Calculated properties

Calculations on cobalt aluminum silicide (Co4AlSi3) [Im-3m] with PBEsol yield an enthalpy of mixing ΔH_mix from the Pm-3m end members CoSi and CoAl of -40.87 meV/atom, a Poisson's ratio νH in the Hill approximation of 0.321, a polycrystalline longitudinal sound velocity of 7.199 km/s, a vt (polycrystal) of 3.697 km/s and a Debye temperature ΘD from the average sound velocity of 561.8 K.
Calculations on cobalt aluminum silicide (Co2AlSi) [P4/mmm] with LDA (VWN) (remark: doubtful: it includes the strain energy of another functional's geometry) yield an enthalpy of mixing ΔH_mix from the Pm-3m end members CoSi and CoAl of -51.31 meV/atom.